Computed values

formula & space group & system & theory & remark & result \\
\hline
ScAgSe2 & P212121 & (001) surface, 13.1 Å film & GGA-PBEsol & - & ionization potential (IP) 5.74 eV \\
MgSc$_2$SnO$_6$ & P-3m1, No. 164 & - & r2SCAN meta-GGA & - & reciprocal of the direction-averaged inverse hole effective mass 1.895 m₀ \\
(311) L12 NbRh$_3$ surface & - & 3.5 Å film & r2SCAN meta-GGA & - & density of states N(E) averaged over approximately E$_F$ ± 0.2 eV 1.369 states/eV per atom \\
(10-10) Ti$_3$MoAl$_2$ surface & P-3m1, No. 164 & 11.6 Å film & DFT-LDA & - & density of states N(E) averaged over approximately E$_F$ ± 0.2 eV 0.758 states/eV per atom \\
Fe & Fm-3m & (111) surface, 11.8 Å film & GGA-PBEsol & doubtful & density of states N(E) averaged over approximately E$_F$ ± 0.2 eV 1.601 states/eV per atom; spin polarization ratio near the Fermi energy 1.81 %; largest atomic spin magnetic moment 1.413 Bohr magnetons \\
Ca$_2$Bi$_2$O$_7$ & Imma, No. 74 & As substituting for Bi (As$_{Bi}$) (site 1 of 2), 1 in 8 & r2SCAN+D3(BJ) & - & substitution energy -1.22 eV \\
Hf$_3$Pd$_2$Al$_3$ & P-62m, No. 189 & - & r2SCAN meta-GGA & - & density of states N(E) averaged over approximately E$_F$ ± 0.4 eV 0.517 states/eV per atom \\
Sc$_4$ZrTaCo$_6$ & I4/mmm, No. 139 & - & DFT-LDA & doubtful: it includes the strain energy of another functional's geometry & E$_f$ -0.32 eV per atom \\
(110) Fe$_5$PtPdNi$_3$ surface & P4mm, No. 99 & 5.5 Å film & HSE06 hybrid DFT & doubtful: it includes the strain energy of another functional's geometry & surface energy σ 1.90 J m⁻² \\
MnSi$_2$ & - & film, in (001) orientation,, about 15 Å thick & GGA-PBEsol & - & workfunction 4.60 eV \\
Zn$_4$SSe$_2$Te & Cm, No. 8 & - & HSE06 hybrid DFT & - & calculated widest band gap in the vicinity of the Fermi level 2.065 eV; calculated energy gap between occupied and unoccupied states 2.065 eV \\
Al2O3 & Pbcn & In substituting for Al, 1 in 16 & rev-vdW-DF2 & doubtful: it includes the strain energy of another functional's geometry & substitution energy 4.62 eV \\
Ag$_2$AlGaTe$_4$ & I-4, No. 82 & Zn substituting for Al (Zn$_{Al}$), 1 in 4 & r2SCAN meta-GGA & - & substitution energy 0.82 eV \\
BaAuSbTe3 & P21/m & (010) surface, 8.9 Å film & GGA-PBEsol & - & EA 3.65 eV \\
(010) Bi$_3$InS$_6$ surface & P2$_1$/m, No. 11 & 8.0 Å film & DFT-LDA & - & ionization potential (IP) 5.56 eV \\
TaMoN & P4/nmm, No. 129 & Sn substituting for Ta (Sn$_{Ta}$), 1 in 8 & WC & - & density of states N(E) averaged over approximately E$_F$ ± 0.4 eV 0.316 states/eV per atom \\
Hf3ZrPd2 & P4mm & - & HSE06 hybrid DFT & doubtful: it includes the strain energy of another functional's geometry & E$_f$ -0.58 eV per atom \\
Sb$_2$Se$_2$Te & R-3m, No. 166 & Cd substituting for Sb (Cd$_{Sb}$), 1 in 14 & r2SCAN+rVV10 & - & lattice constant a 4.100 Å; lattice parameter c 29.43 Å; doped-site bond distance d$_{avg}$, averaged over the 6 nearest neighbours 2.983 Å; per-atom volume change ΔV/V$_0$ -1.062 % \\
NbIrCu$_4$ & F-43m, No. 216 & neutral antisite Cu on the Ir sublattice (Cu$_{Ir}$), 24-atom cell, from the pure elements & r2SCAN meta-GGA & - & formation energy 1.57 eV \\
PtAgCu2 & I4/mmm & (100) surface, 4.0 Å film & r2SCAN meta-GGA & - & mean nearest-neighbor separation 2.537 Å; slab thickness between the outermost nuclei 2.678 Å; shortest interatomic distance 2.493 Å \\
(100) Sc$_3$AuO$_6$ surface & P-1, No. 2 & 12.7 Å film & MS-B86bl & - & ionization potential (IP) 5.47 eV \\
Nb2WMoC4 & P3m1 & (11-20) surface, 4.4 Å film & GGA-PBEsol & - & density of states N(E) averaged over approximately E$_F$ ± 0.2 eV 0.645 states/eV per atom \\
IrCu$_3$ & P6$_3$/mmc, No. 194 & neutral Ir vacancy defect (Vac$_{Ir}$), 24-atom cell, Cu-rich & HSE06 hybrid DFT & doubtful: it includes the strain energy of another functional's geometry & formation energy 0.61 eV \\
Ga$_2$Al$_3$N$_4$P & R3m, No. 160 & As substituting for N (As$_{N}$) (site 3 of 4), 1 in 12 & optB88-vdW & - & density of states N(E) averaged over approximately E$_F$ ± 0.4 eV 0.060 states/eV per atom \\
monoclinic Pb₃STeSe & C2 & - & HSE06 hybrid DFT & - & atomic volume 30.2 A^3/atom \\
(100) KAuBr$_3$ surface & C2/m, No. 12 & 5.4 Å film & optB88-vdW & - & ionization potential (IP) 5.52 eV \\
CrPO5 & Cc & - & HSE06 hybrid DFT & - & calculated widest band gap in the vicinity of the Fermi level 3.394 eV; calculated energy gap between occupied and unoccupied states 3.394 eV; largest atomic spin magnetic moment 0.905 Bohr magnetons \\
monoclinic HgMg₂SeSTe & Cm & - & AK13 & - & effective mass of electrons 0.28 m₀ \\
Pb$_2$CdS$_2$Se & P1, No. 1 & - & MACE-MPA-0 (machine-learned potential) & - & atomic volume 27.8 A^3/atom \\
Ba4PtP & C2/c & - & HSE06 hybrid DFT & - & calculated band gap E$_g$ 0.00 eV \\
CrMoCN & P-3m1 & - & LAK & - & density of states N(E) averaged over approximately E$_F$ ± 0.4 eV 0.384 states/eV per atom \\
(110) Cd$_2$ZnSSe$_2$ surface & Cmc2$_1$, No. 36 & 6.2 Å film & r2SCAN meta-GGA & - & surface energy σ 0.64 J m⁻² \\